DFT results

According to DFT-LDA, trigonal Hf3V3C2N4 [P3m1] has a theoretical E_gap of 0.00 eV.

According to DD-RSH-CAM, double perovskite Ba2ScNbO6 [Fm-3m] has a theoretical E_g^dir of 5.373 eV.

At the r2SCAN+D4 level, trigonal In2Bi2Te5 [P-3m1] shows a cell volume per atom of 32.8 Å3/atom.

At the GGA-PBEsol level, tetragonal BaAl2Ge2 [I4/mmm] shows a product of resistivity and electron mean free path along the c direction of 26.79 10⁻¹⁶ Ω m².

According to optB86b-vdW, monoclinic La2GaSbTe6 [Cm] (remark: doubtful: the gap is so narrow that the bands may be crossed or inverted) has a theoretical E_g^dir of 0.453 eV.

According to GGA-PBEsol, monoclinic LiCuGa2Se2S2 [C2] has a ΔH_f of -0.75 eV atom⁻¹.

According to r2SCAN+D4, Ca4N2ClI [R-3m] has a theoretical E_g^dir of 2.756 eV.

According to r2SCAN0, rhombohedral ZnSb2Te [R3m] has a theoretical E_g^dir of 0.973 eV.

At the WC level, cubic ZrAuIn [F-43m] (on the lattice of TiAuIn) shows a theoretical E_g^dir of 0.549 eV.

According to DFT-LDA, monoclinic Cu2HgSnSe3Te [Cm] (-0.5% biaxial strain in the (010) plane) has a cell volume per atom of 25.2 Å3/atom.

According to HSEsol, orthorhombic Mg2Cd3S4Se [Imm2] (-0.75% biaxial strain in the (001) plane) has a theoretical E_gap of 2.48 eV.

At the HISS level, rhombohedral Ti2InN [R3m] shows an electronic DOS in a window of about ±0.2 eV centered on the Fermi energy of 0.399 states/eV per atom and an avg. Fermi velocity v_F of 4.084 10⁵ m/s.

At the SG4 level, Ga5P4Sb [R3m] (at 3 GPa) (remark: without LO-TO splitting) shows a highest-frequency Γ mode without LO–TO splitting of 386 cm-1.

According to GGA-PBEsol, cubic KNa2Sb [Fm-3m] (-0.8% biaxial strain in the (001) plane) has a cell volume per atom of 28.1 Å3/atom.

At the SevenNet-l3i5 (machine-learned potential) level, orthorhombic ZrTi2C [Cmmm] shows a K_0 of 92 GPa.

According to r²SCAN, hexagonal CaMgSn [P63mc] has an electronic DOS in a window of about ±0.2 eV centered on the Fermi energy of 0.085 states/eV per atom.

At the PET-OMat-S+D3(BJ) (machine-learned potential) level, monoclinic K2HgBr3Cl [Cm] shows a Debye temperature derived from elastic moduli of 145.2 K.

In the lab, AlP (F-43m) shows a smallest direct gap of 3.6 eV (298 K). At the HISS level, tetragonal aluminum monophosphide (AlP) [P42/mnm] shows a theoretical E_g^dir of 2.921 eV.

According to rVV10, monoclinic Al2S2IBr [Cm] (remark: doubtful) has an electron band mass of 0.53 m_e.

According to r2SCAN+D3(BJ), trigonal ZrTaSnS6 [P3m1] has a cell volume per atom of 21.6 Å3/atom.

At the HSE level, BAl3N3P [Amm2] shows a frequency of the lowest Γ-point optical mode (negative values denote imaginary frequencies) of 197.1 cm-1.

According to PET-OMat-S+D3(BJ) (machine-learned potential), cubic carbon ditelluride (CTe2) [Pa-3] has a cell volume per atom of 33.7 Å3/atom.

According to r²SCAN, Rb2ZrBr6 [Fm-3m] (remark: without LO-TO splitting) has a highest-frequency Γ mode without LO–TO splitting of 227 cm-1.

According to TPSS, cubic Be5Cu [F-43m] (on the lattice of Be5Pd) has a theoretical E_gap of 0.00 eV.

According to GGA-PBEsol, tetragonal Ir2MnAl [P4/mmm] (remark: without LO-TO splitting) has a highest-frequency Γ mode without LO–TO splitting of 374 cm-1.

According to CHGNet 0.3.0+D3(BJ) (machine-learned potential), 4H-stannic sulfide [P63mc] has a cell volume per atom of 22.5 Å3/atom.

At the r²SCAN level, tetragonal RuCd2 [I4/mcm] shows a ΔH_f of 0.26 eV atom⁻¹.

At the HSEsol level, monoclinic HfZrAu4Cu2Zn4 [C2/m] shows an electronic DOS in a window of about ±0.4 eV centered on the Fermi energy of 0.408 states/eV per atom.

At the r²SCAN level, PbTe [P63/mmc] (remark: doubtful: differences from other cells or methods may come from unequal k-meshes, smearings or other settings) shows a frequency of the lowest Γ-point optical mode (negative values denote imaginary frequencies) of -27.67 cm-1.

At the GGA-PBEsol level, monoclinic copper aluminium disulphide (CuAlS2) [C2] shows a Debye temperature derived from elastic moduli of 259.9 K.

At the BEEF-vdW level, rhombohedral Na5Ge2 [R-3m] shows a cell volume per atom of 24.8 Å3/atom.

At the r²SCAN level, rhombohedral CsNa2Au3Bi2 [R-3m] shows a ΔH_f of -0.39 eV atom⁻¹.